Computed values

Calculations on a C atom (in C4H8O; bonded to 2 H and 2 C; one of 2 alike) of reacted butanal (inserted into a surface Si-O bond) on dried non-crystalline SiO2 with strained, surface-exposed Si and free OH at an areal density of 1.4 nm⁻² (coverage 0.69 × 10¹⁴ cm⁻²) with PBEsol ΔSCF on r²SCAN+rVV10 geometries (remark: its lab check passed, but had no case like this; one small patch, and a learned potential made the glass; the surface is metastable, as it has a lower form; other products may be lower) yield a C 1s core ionization energy (relative to the vacuum level of the surface with no adsorbate, calibrated using one experimental peak) of 290.32 eV.
With HSE06 ΔSCF on r²SCAN+rVV10 geometries, we obtain for a C atom (bonded to 3 H and C; 0.6 Å above the adsorbate-free surface's top heavy atom) of intact adsorbed acetylacetone (enol) on amorphous Al2O3 with 7.2 OH per nm² (coverage 0.90 per nm²) (remark: one small patch, and a learned potential made the glass; the surface is metastable, as it has a lower form) a C 1s core ionization energy (relative to the vacuum level of the surface with no adsorbate, calibrated using one experimental peak) of 290.46 eV.
With RPBE ΔSCF on r²SCAN+rVV10 geometries, we obtain for a C atom (in CH3; bonded to 3 H, and to 3 Ru of the surface; one of 2 alike) of reacted InMe3 (split into CH3In (on Ru) and 2 × CH3 (on Ru)) on uncovered (0001) face of ruthenium (coverage 0.99 × 10¹⁴ cm⁻²) (remark: its lab check passed, but had no case like this; other products may be lower) a C 1s core-level binding energy (CLBE, Fermi-level reference, aligned to one measured peak) of 284.23 eV.
Calculations on a C atom (in CH3; bonded to 3 H, and to Si of the surface) of reacted AlHMe2 (split into CH4Al (on Si) and CH3 (on Si)) on adsorbate-free Si(100) with buckled Si-Si dimers in a p(2×2) arrangement (coverage 0.85 × 10¹⁴ cm⁻²) with PBEsol ΔSCF on r²SCAN+rVV10 geometries (remark: its lab check passed, but had no case like this; other products may be lower) yield a C 1s core ionization energy (relative to the vacuum level of the surface with no adsorbate, calibrated using one experimental peak) of 288.86 eV.